Simulation summary

Compound & Symmetry & System & Theory & Result \\
\hline
B4CO4 & I-4 & - & PBEsol & volume per atom 6.7 Å³/atom \\
CoLa2MnSi6 & Amm2 & - & r2SCAN & lowest optical phonon frequency at Γ (imaginary shown as negative) 101.5 cm^-1 \\
Mg2Cd2HgTe5 & R3m & - & PET-OMat-S (machine-learned potential) & lowest optical phonon frequency at Γ (imaginary shown as negative) 18.17 cm^-1 \\
Li3PS3 & R3m & - & r2SCAN & volume per atom 18.2 Å³/atom \\
CaGe2S3SrTe & Pm & - & PBEsol & volume per atom 24.8 Å³/atom \\
AgAuIn2Zr8 & C2/m & (001) in-plane biaxial strain of +3% & PBEsol & lowest optical phonon frequency at Γ (imaginary shown as negative) 65.90 cm^-1 \\
Pb5SnTe6 & P-31m & - & PET-OMat-S (machine-learned potential) & bulk modulus K 36 GPa \\
CsNaS4Ta2 & P-3m1 & - & PBEsol & E_form -1.19 eV per atom \\